compound  space group  case  theory  result
tetragonal LaLuZrGa<sub>2</sub>  I-4m2  -  r2SCAN  lattice parameter a 4.474 Å; unit-cell edge length c 12.43 Å; crystal density 7.268 g/cm3; mean nearest-neighbor separation 2.848 Å; d<sub>min</sub>(Lu–first shell) 2.903 Å; d<sub>max</sub> from Lu to its first coordination shell 3.164 Å
rhombohedral Pb<sub>3</sub>MgSe<sub>2</sub>Te<sub>2</sub>  R3m  +2% equibiaxial strain in (10-10)  r2SCAN  lattice parameter a 4.339 Å; unit-cell edge length c 44.31 Å; crystal density 7.175 g/cm3; mean nearest-neighbor separation 3.004 Å; d<sub>min</sub>(Se–first shell) 2.761 Å; d<sub>max</sub> from Se to its first coordination shell 3.273 Å
hexagonal Ti<sub>2</sub>AlO  P6<sub>3</sub>/mmc  -  r2SCAN  lattice parameter a 2.893 Å; unit-cell edge length c 14.13 Å; crystal density 4.498 g/cm3; mean nearest-neighbor separation 2.291 Å
rhombohedral NaLi<sub>2</sub>BiI<sub>6</sub>  R3  +3% equibiaxial strain in (0001)  r2SCAN  lattice parameter a 7.920 Å; unit-cell edge length c 20.68 Å; crystal density 4.468 g/cm3; mean nearest-neighbor separation 3.040 Å; d<sub>min</sub>(I–first shell) 2.975 Å; d<sub>max</sub> from I to its first coordination shell 3.309 Å